{"compound": "Ba7SrSn8O16", "space_group": "P1", "method": "r2SCANh", "magnetic moment [μ_B/atom]": 0.00}
{"compound": "Cd2ZnSe2S", "space_group": "Imm2, orthorhombic", "method": "DFT-r2SCAN", "magnetic moment [μ_B/atom]": 0.00}